DFT results

Crystal & Space group & Case & Functional & Atomic volume [A^3/atom] \\
\hline
MgZn6S6Se & R3m & +2% biaxial strain in the (0001) plane & PET-OMat-S+D3(BJ) (machine-learned potential) & 20.8 \\